compound; symmetry; system; theory; displacement of Si from the lattice site [Å]
ZnInGaO4; R3m; Si on Ga's site, ordered model, charge +1; r²SCAN; 0.03
zinc-blende AlP; F-43m, No. 216; Si_P center, q = -1; r²SCAN; 0.00